Formula & Space group & Case & Method & Remark & Isotropic ⁵³Cr hyperfine coupling constant [MHz] & Anisotropic hyperfine constant b of ⁵³Cr (A∥ = a + 2b) [MHz] \\
\hline
HfZrO$_{4}$ & Pc, #7 & substitutional Cr on the Hf site, polar orthorhombic phase, Hf and Zr in alternate (001) planes, charge -2, spin 2, about C1 symmetry, nucleus: Cr with 5 O at 2.05 to 2.28 Å, part of the defect and with the most spin & DFT-HSE06 & transition-metal guests' couplings missed their lab check; the orbital term is left out, and may be large & 26.0 & -6.17 \\